Task: estimate the LAK result for ordered In0.2Al0.8As0.2P0.2Sb0.6 (P1, #1) (P1 configuration, 80% heteroatomic pairs).
Answer: CBM effective mass 0.33 m₀

Task: estimate the hybrid DFT (HSE06) result for Eu2Zn7Al (P-4m2, #115) (under uniaxial strain of +2% in the [110] direction, other dimensions fixed) (remark: doubtful).
Answer: mean density of states in a window of roughly ±0.2 eV centred on E_F 0.468 states/eV per atom

Q: What does r2SCAN+D3(BJ) give for HfSnSe2Te2 (Cm, #8)?
A: The bulk modulus K is 26 GPa.

Task: estimate the rVV10 result for Hf4TaN4 (I4/m, #87).
Answer: mean density of states in a window of roughly ±0.2 eV centred on E_F 0.290 states/eV per atom

Task: estimate the hybrid DFT (HSE06) result for SiS2 (C2/c, #15).
Answer: E_f -0.47 eV atom⁻¹
When SiS2 (Ibam) is measured, the formation enthalpy is -250.6 kJ/mol (298 K).

Task: estimate the PBEsol+DMFT result for FePdS2 (P-6m2).
Answer: largest paramagnetic-state d-shell local moment at long times 0.606 μ_B, maximum short-time (τ = 0) d-shell moment 1.785 μ_B and quasiparticle mass enhancement 1.563

Task: estimate the SevenNet-l3i5 (machine-learned potential) result for FeAuBi4 (P2/m, #10).
Answer: bulk modulus K 64 GPa

Q: What does DD-PBE0 give for Sr2MgSe3 (P-3m1, #164) (in the Sr2MgS3 lattice)?
A: The calculated E_g is 2.79 eV.

Task: estimate the DFT (PBEsol) result for HfFe2Pd9 (P4/mmm, #123) (+1% (110) biaxial strain).
Answer: out-of-plane strain normal to (110) -0.791 %

Q: What does hybrid DFT (HSE06) give for Mg2Y3 (P4/mmm, #123)?
A: The calculated E_g is 0.00 eV.

Task: estimate the PET-OMat-S (machine-learned potential) result for Zr3Pt2Si4 (C2/m, #12).
Answer: E_f -0.95 eV atom⁻¹

Q: What does MACE-MPA-0 (machine-learned potential) give for LaCoAuGa2 (P4/nmm, #129) (remark: without LO-TO splitting)?
A: The highest optical phonon frequency at Γ is 238 cm^-1.

Task: estimate the DFT (r2SCAN) result for Ta9Ir (C2/m, #12) (uniaxially strained by -1% along [010]).
Answer: lattice parameter a 13.92 Å, b lattice parameter 4.604 Å, lattice parameter c 5.686 Å, D_calc 17.26 g/cm^3, mean nearest-neighbor separation 2.811 Å and shortest Ta nearest-neighbour distance 2.810 Å

Task: estimate the r2SCAN+D3(BJ) result for TaMo2S2Se4 (P3m1).
Answer: mean density of states in a window of roughly ±0.2 eV centred on E_F 0.286 states/eV per atom

Task: estimate the BEEF-vdW result for MnPt9Au2 (P4/mmm, #123).
Answer: mean density of states in a window of roughly ±0.4 eV centred on E_F 0.984 states/eV per atom, degree of spin polarisation around E_F 3.20 % and largest local spin magnetic moment μ_spin 3.886 μ_B

Q: What does vdW-DF-cx give for orthorhombic ZnSiN2 (Pna2_1, #33) (+5.4% [100]/[010] shear strain)?
A: The ΔE vs. the undeformed cell is 11.46 meV atom⁻¹ and the shear stress component is 6.555 GPa.

Task: estimate the MACE-MPA-0 (machine-learned potential) result for K2BaIrO4 (I-4m2, #119).
Answer: E_f -1.67 eV atom⁻¹

Q: What does DFT (PBEsol) give for ThOF2 (Pmmn)?
A: The E_f is -3.97 eV atom⁻¹.
In experiments on ThOF2 (phase not stated), the formation enthalpy is -1665.2 kJ/mol (298 K).

Q: What does DFT (PBEsol) give for Ta5CuAl4 (P4/mmm)?
A: The E_f is -0.16 eV atom⁻¹.

Task: estimate the MACE-MPA-0 (machine-learned potential) result for distorted-rutile NbO2 (I4_1/a, #88) (+3.6% [001]/[110] shear strain) (remark: without LO-TO splitting).
Answer: highest optical phonon frequency at Γ 628 cm^-1

Task: estimate the DFT (PBEsol) result for a free-standing 2D crystal of TiSn3Se8 (uniaxial strain ε_yy = +1.5%, y in-plane and ⊥ shortest lattice vector).
Answer: work function Φ 5.74 eV

Q: What does vdW-DF-C09 give for K3GaH2F4 (C2/m) (remark: doubtful)?
A: The reciprocal of the direction-averaged inverse hole effective mass is 2.683 m₀.

Q: What does DFT (PBEsol) give for FeRuCu2O8 (I-4, #82)?
A: The cell volume per atom is 11.4 Å³ per atom.

Task: estimate the r2SCAN+D3(BJ) result for Nb2O5 (P-1, #2) (P = 8 GPa).
Answer: reciprocal of the direction-averaged inverse hole effective mass 1.087 m₀

Task: estimate the TM result for V3GaC (Cmcm, #63) (remark: doubtful: the cell isn't fully relaxed).
Answer: mean density of states in a window of roughly ±0.2 eV centred on E_F 0.599 states/eV per atom

Q: What does WC give for NiCu8In5 (Amm2, #38)?
A: The mean density of states in a window of roughly ±0.4 eV centred on E_F is 0.295 states/eV per atom.

Task: estimate the HSE06+D3(BJ) result for NbF4 (I4/mmm, #139) (+1% (001) biaxial strain).
Answer: mean density of states in a window of roughly ±0.2 eV centred on E_F 0.270 states/eV per atom, ΔE vs. the undeformed cell 2.783 meV atom⁻¹ and average in-plane stress (tensile positive) 3.209 GPa

Q: What does DFT (r2SCAN) give for Cs2HfBr5I (I4mm, #107) (+1% (110) biaxial strain)?
A: The reciprocal of the direction-averaged inverse hole effective mass is 0.992 m₀, the ΔE vs. the undeformed cell is 0.304 meV atom⁻¹ and the average in-plane stress (tensile positive) is 0.159 GPa.

Task: estimate the hybrid DFT (HSE06) result for RbHg2ScTe4 (I222, #23) (+1.5% [010]/[100] shear strain).
Answer: calculated min. direct gap 2.369 eV, reciprocal of the direction-averaged inverse hole effective mass 1.339 m₀, ΔE vs. the undeformed cell -0.169 meV atom⁻¹ and shear stress component 0.135 GPa

Task: estimate the r2SCAN+rVV10 result for MnS6F2 (C2/m) (-1.2% biaxial strain in the (010) plane).
Answer: lattice parameter a 8.830 Å, b lattice parameter 10.57 Å, lattice parameter c 3.502 Å, D_calc 2.899 g/cm^3, mean nearest-neighbor separation 2.084 Å and shortest Mn nearest-neighbour distance 2.146 Å

Q: What does PET-OMAD-S (machine-learned potential) give for TiSn (P6_3/mmc, #194)?
A: The lowest q = 0 optical phonon frequency ν_opt (minus sign if imaginary) is 71.41 cm^-1.

Task: estimate the DFT (PBEsol) result for Mg2YSbO6 (R3).
Answer: static ε_r 12.0